Calculated properties

When Sn$_{4}$Ge$_{10}$SiC (Pm) is calculated with DFT (LDA) (remark: doubtful: it includes the strain energy of another functional's geometry), the excess enthalpy over a mechanical mixture of Pm Sn$_{2}$Ge$_{5}$Si and Pm Sn$_{2}$Ge$_{5}$C is -62.60 meV per atom.